DFT results

scalar-relativistic LDA gives an isolated Ni⁰–Rh⁰ atom pair (energies in the center-of-mass system, collision at zero impact parameter, lowest state found) (remark: not checked against measurements) a minimum internuclear distance at a collision energy of 1000 eV of 0.604 Å and a minimum internuclear distance at a collision energy of 3000 eV of 0.4316 Å.
scalar-relativistic ωB97M-V predicts that an isolated Co⁰–Pt⁰ atom pair (energies in the center-of-mass system, collision at zero impact parameter, lowest state found) (remark: not checked against measurements; lacks spin-orbit coupling, which matters here) has a minimum internuclear distance at a collision energy of 1 eV of 1.783 Å, a minimum internuclear distance at a collision energy of 3 eV of 1.697 Å, a minimum internuclear distance at a collision energy of 10 eV of 1.531 Å, a minimum internuclear distance at a collision energy of 30 eV of 1.326 Å and a minimum internuclear distance at a collision energy of 100 eV of 1.080 Å.